As3 Ga5 P1 Sb1 (R3m), keeping the In5PAs3Sb lattice by HSE06 hybrid DFT → calculated band gap 0.00 eV
KHF2 (potassium bifluoride) (R-3m) by HLE17 → calculated band gap 8.69 eV